First-principles data

We ran LDA on AlAu2Sr [R-3m] (lattice fixed to that of SrPt2Al) and found that its DOS within ~0.2 eV of EF is 0.491 states/eV per atom and its ⟨vF⟩ is 7.002 10⁵ m/s.

We ran HSE06 on AuPtSr4 [P4/mmm] and found that its DOS within ~0.2 eV of EF is 0.436 states/eV per atom.